At the rVV10 level, Ge2H6O2S (Cmcm) shows a reciprocal of the direction-averaged inverse hole effective mass of 1.183 m_0, a Voigt–Reuss–Hill shear modulus of 3.77 GPa, a Young's modulus (Voigt–Reuss–Hill average) of 10.00 GPa and a Voigt-Reuss-Hill Poisson ratio ν_VRH of 0.327.
At the rev-vdW-DF2 level, Hf4ZrS9Se (P3m1) shows a reciprocal of the direction-averaged inverse hole effective mass of 0.302 m_0.
At the HLE17 level, Ba2CN2Cl2 (C2/m) (remark: doubtful) shows a reciprocal of the direction-averaged inverse hole effective mass of 3.560 m_0.
According to GGA-PBEsol, CdZn4S2Se3 (Imm2) (-3% biaxial strain parallel to (100), zero out-of-plane strain) has a reciprocal of the direction-averaged inverse hole effective mass of 0.273 m_0 and a half-trace of the in-plane stress tensor (compression negative) of -5.327 GPa.
At the r2SCAN+rVV10 level, CF2OS (P21/c) (-2.25% biaxial strain in the (010) plane) (remark: doubtful) shows a reciprocal of the direction-averaged inverse hole effective mass of 3.084 m_0.
According to GGA-PBEsol, Rb4ZnCdSiSn (Cm) has a reciprocal of the direction-averaged inverse hole effective mass of 1.044 m_0.
At the HSE06+D3 level, C8H8ClNO6 (P-1) (remark: doubtful) shows a reciprocal of the direction-averaged inverse hole effective mass of 4.394 m_0.
According to optB88-vdW, C2I4O2Pt2 (C2/c) (-2.25% biaxial strain parallel to (001), zero out-of-plane strain) (remark: doubtful) has a reciprocal of the direction-averaged inverse hole effective mass of 2.066 m_0.
At the r²SCAN level, ZnN6 (C2) (-3% biaxial strain parallel to (001), zero out-of-plane strain) shows a reciprocal of the direction-averaged inverse hole effective mass of 1.538 m_0, an E_strain of 6.565 meV atom⁻¹ and a half-trace of the in-plane stress tensor (compression negative) of -2.033 GPa.
At the HSE level, MgScNO (Pbcm) (at 4.5 GPa) (remark: doubtful) shows a reciprocal of the direction-averaged inverse hole effective mass of 0.493 m_0.
According to GGA-PBEsol, NaMnBi (P4/nmm) has a reciprocal of the direction-averaged inverse hole effective mass of 0.255 m_0 and a max. atomic spin moment ms of 4.053 μB. As measured, it has an ordered moment of 4.58 μB (PbFCl type, for Mn, extrapolated to 0 K).
According to LDA, NiPS3 (C2/m) (+2% uniaxial strain along [100]) (remark: doubtful: the gap is so narrow that the bands may be inverted) has a reciprocal of the direction-averaged inverse hole effective mass of 0.692 m_0.